First-principles data

layer of atomically adsorbed bromine on the (131) face of C54 TiSi₂ terminated by Si and Ti (indexed with a < b < c), surface cell area 1.11 nm²
functional: rev-vdW-DF2
remark: not checked against measurements; the surface itself rearranges
E_form per adsorbate (mean, 10.9 nm⁻², Br₂(g) reference): -1.37 eV

NH₂/PtSi(011), Si-terminated (axes b < a < c), surface cell area 1.58 nm²
functional: optB88-vdW//rev-vdW-DF2
remark: not checked against measurements; the surface itself rearranges; at best metastable in rev-vdW-DF2; may be far too high, as forms that rebuild the surface were set aside
average formation energy per adsorbate with respect to NH₃ and H₂ gases, 12.7 adsorbates/nm²: -0.21 eV
average formation energy per adsorbate with respect to NH₃ and H₂ gases, 13.3 adsorbates/nm²: 0.02 eV

iridium (211) surface with adsorbed SiF, surface cell area 1.09 nm²
functional: r2SCAN+rVV10//rev-vdW-DF2
ΔEf per adsorbate at θ = 0.9 nm⁻² (ref. HF(g), SiH₄(g), H₂(g)): -4.48 eV
ΔEf per adsorbate at θ = 3.7 nm⁻² (ref. HF(g), SiH₄(g), H₂(g)): -4.23 eV
ΔEf per adsorbate at θ = 4.6 nm⁻² (ref. HF(g), SiH₄(g), H₂(g)): -4.05 eV
ΔEf per adsorbate at θ = 5.5 nm⁻² (ref. HF(g), SiH₄(g), H₂(g)): -3.94 eV
ΔEf per adsorbate at θ = 7.3 nm⁻² (ref. HF(g), SiH₄(g), H₂(g)): -3.74 eV
ΔEf per adsorbate at θ = 9.1 nm⁻² (ref. HF(g), SiH₄(g), H₂(g)): -3.52 eV

layer of adsorbed CH₃C on silicon-terminated CoSi₂ (111), surface cell area 1.12 nm²
functional: RPBE//rev-vdW-DF2
remark: not checked against measurements; the surface itself rearranges; lies above a mixture of thinner and denser layers in rev-vdW-DF2
average formation energy per adsorbate with respect to CH₄ and H₂ gases, 2.7 adsorbates/nm²: 3.01 eV
average formation energy per adsorbate with respect to CH₄ and H₂ gases, 4.5 adsorbates/nm²: 2.96 eV